Computed values

| compound | system | method | remark | result |
|---|---|---|---|---|
| the reaction CH3CH2OH* → CH3CHOH* + H* on Ru(0001) precovered with 1.3 cod per nm² | 1.59 nm² cell, cod: 1,5-cyclooctadiene | optB88-vdW//rev-vdW-DF2 | not checked against measurements | reaction energy (each species adsorbed separately) -0.05 eV |
| single C atom inserted into amorphous Ta4N5 | avg. over cells, w/o ZPE | PBEsol on rescaled r²SCAN geometries | not checked against measurements; a most stable site has a host atom moved to another place, and a lower one may have been missed; a cell of the glass isn't fully settled; a learned potential made the glass | solution energy at the most stable site (per atom, from diamond) -0.48 eV |